DFT results

Q: What does r²SCAN give for HgIn2PbBr4 [C2/m]?
A: The electron effective mass is 0.36 m_e.

Q: What does PET-MAD-S 1.6 (machine-learned potential) give for In4P3As [P3m1]?
A: The elastic constant C44 is 23.80 GPa, the Poisson's ratio (Hill average) is 0.302, the Vickers hardness (empirical estimate) is 4.336 GPa, the longitudinal speed of sound in a polycrystal is 4.528 km/s, the transverse speed of sound in a polycrystal is 2.412 km/s and the elastic Debye temperature is 269.5 K.

Q: What does r²SCAN give for In3GaSb2Bi2 [C2]?
A: The mean distance from In to its 4 nearest neighbours is 2.879 Å and the mean distance from Ga to its 4 nearest neighbours is 2.720 Å.

Task: estimate the mBEEF result for neutral Xe at an interstitial site (Xe(i)) in VS2N3Br2 [P-1] (calculated in a cell of 32 atoms).
Answer: calculated widest gap near the Fermi level 0.901 eV and calculated gap between filled and empty levels 0.901 eV

Task: estimate the PET-OMat-S (machine-learned potential) result for MgGaAlS3Te [P1].
Answer: elastic Debye temperature 277.3 K

Q: What does r2SCAN+D3(BJ) give for calcium titanium sulfide (CaTiS3) [I4/mcm] (remark: doubtful: it includes the strain energy of another functional's geometry)?
A: The formation energy is -1.8 eV/atom.

Task: estimate the r²SCAN result for the (110) surface of TiNbWAl [F-43m] (6.7 Å film).
Answer: mean distance to the nearest neighbour 2.705 Å, distance between the film's outermost nuclei 4.592 Å and shortest distance between two atoms 2.629 Å

Task: estimate the BLYP result for a (100)-oriented surface of Sr6MgAg [I4/mmm] (film thickness 5.7 Å) (remark: doubtful).
Answer: density of states within about 0.2 eV of the Fermi level 0.809 states/eV per atom

Task: estimate the AM05 result for Ru substituting for Fe (Ru(Fe)) in La2FeAlO6 [I4/m] (1 of 4 replaced) (remark: not the ground state).
Answer: net spin moment of the cell 16 μB and largest spin moment on one atom 3.951 μB

Task: estimate the r²SCAN result for Mg4HfAg5 [P4/mmm].
Answer: density of states within about 0.2 eV of the Fermi level 0.437 states/eV per atom

Q: What does rev-vdW-DF2 give for Ga substituting for Sb (Ga(Sb)) (next to 4 Ca and 8 Sb) in calcium diantimonide (CaSb2) [Fddd] (1 of 16 replaced) (remark: doubtful: it includes the strain energy of another functional's geometry)?
A: The substitution energy is 0.3 eV.

Q: What does HSE06 give for the (001) surface of NiTa2O6 [P42/mnm] (18.0 Å film)?
A: The largest spin moment on one atom is 1.759 μB.